DFT results

[rev-vdW-DF2] (101)-oriented alpha-cristobalite SiO2 with 4.9 Q3 Si-OH surface sites per nm², band of the Hf-O stretch of OH bonded to Hf (mixed with the Zr-O stretch of O bonded to Hf and Zr; one mode per cell) at the reacting site after the step Hf-O-H* + ZrCl4 → Hf-O-ZrCl3* + HCl (earlier: HfCl4 binds at O-H and loses Cl as HCl, then H2O replaces the grafted group's Cl with OH, releasing HCl (three times)), cell covering 1.6 square nanometres (remark: not checked against measurements; the product may have lower forms; less sure, as it couples to atoms that were held): surface-normal component of the infrared intensity per cell = 4.2 km/mol